Computed values

compound, symmetry, system, method, result
GaSiGe₂C₃N, "Pm, monoclinic", -, DFT-PBEsol, orientationally averaged effective hole mass (harmonic average) 0.559 m_0
PdIr6Sn4, P3m1, on the lattice of PdNi6Sn4, DFT-PBEsol, D(E) averaged from about 0.4 eV below to about 0.4 eV above E_F 0.552 states/eV per atom